Computed values

We ran r2SCAN+U on monoclinic LuMoO4 (space group C2/c, no. 15) and found that its cell volume per atom is 11.7 Å³ per atom.